DFT results

columbite-type nickel metavanadate by r2SCAN+U+rVV10 → density 4.86 g/cm³, energy above competing phases -15 meV/atom